DFT results

crystal & system & method & equilibrium length of the newly formed Br-Si bond in the optimized product structure [angstrom] \\
\hline
crystalline SiO$_2$ in the α-cristobalite form, (101) face, with 4.9 F atoms/nm² & ligand transfer F* + HBr → Br* + HF, which hands Br to a top Si atom (originally bonded to 3 O and 1 F), A = 1.63 nm² per surface cell & r2SCAN+rVV10 & 2.17 \\